First-principles data

Crystal & Case & Functional & Remark & Shortest Br–Ru bond length to the surface [Å] & Distance from Br to the farthest surface Ru atom bonded to it [Å] & Br(adsorbate)-Al(surface) bond distance [Å] & Height h above the top non-H atom of the adsorbate-free slab [Å] \\
\hline
clean RuAl(110) & Br atom (bonded to 2 Ru and Al of the surface; one of 2 alike) of reacted SiBr4 (split into BrSi (on Ru), 2 × Br (on Al and Ru) and Br (on Ru)), surface coverage 1.00 nm⁻² & r2SCAN+rVV10 & other products may be lower & 2.54 & 2.60 & 2.71 & 2.2 \\